Simulation summary

crystal & system & method & remark & total energy of the corresponding bulk phase relative to the bulk m-phase (P21/c) [meV per cation] \\
\hline
a free-standing (111) film of 8 cation layers cut from cubic (Fm-3m) HfO2 & bare, held to its symmetry & PBEsol on r2SCAN+rVV10 geometries & not checked against measurements & 203.4 \\
(111)-cut slab of cubic ZrO$_2$ (P$\bar{4}$3m) with 5 cationic layers and vacuum on both sides & clean surface, symmetry-constrained & r2SCAN+rVV10 & not checked against measurements & 88.4 \\